First-principles data

formula & symmetry & method & chain binding energy [meV/Å] \\
\hline
PtO2(NO2)(NO3) & P21/c & r²SCAN+rVV10 & 255 \\